Calculated properties

When the As<sub>Ge</sub> defect in AlV<sub>6</sub>Ge (space group Pm-3) (1 in 4) is calculated with PBEsol+DMFT, the largest lasting moment of a d shell in the paramagnet is 0.390 μB and the largest instantaneous moment of a d shell is 1.913 μB.

We ran PBEsol on Si substituting for P (site 1 of 3) in In8P3As2Sb3 (space group Cm) (1 in 9) (remark: doubtful) and found that its substitution energy is 0.94 eV.

When the Cu<sub>Se</sub><sup>×</sup> defect (next to 1 Cu and 3 Ti) in InTi<sub>4</sub>CuSe<sub>8</sub> (space group I-4m2) (28-atom cell) is calculated with r2SCAN, the mean outward shift of the defect site's first shell of neighbours is -0.020 Å and the largest shift of a host atom is 0.354 Å.

We ran r2SCAN+SOC on W<sub>4</sub>TaN<sub>5</sub> (space group P-6m2) and found that its density of states within about 0.4 eV of the Fermi level is 0.450 states/eV per atom.

When the (001) facet of Al<sub>3</sub>Fe<sub>2</sub> (space group I4/mmm) (7.1 Å film) is calculated with LDA (remark: doubtful: it includes the strain energy of another functional's geometry), the surface energy is 1.33 J/m2.

When Pd<sub>2</sub>SrP<sub>4</sub> (space group I4/mmm) is calculated with PBEsol, the elastic constant C33 is 155.0 GPa, the elastic constant C44 is 27.83 GPa, the Poisson's ratio (Hill average) is 0.348, the longitudinal speed of sound in a polycrystal is 5.369 km/s, the transverse speed of sound in a polycrystal is 2.593 km/s and the elastic Debye temperature is 325.4 K.

When ordered Sn<sub>0.6</sub>Si<sub>0.1</sub>Ge<sub>0.3</sub> (space group Imm2) is calculated with HSE06, the formation energy is 0.10 eV/atom.

When the Pb<sub>In</sub> defect in InAu<sub>2</sub>Hf<sub>2</sub> (space group P4<sub>2</sub>/mnm) (1 in 8) is calculated with HSE06 (remark: doubtful: it includes the strain energy of another functional's geometry), the substitution energy is 0.87 eV.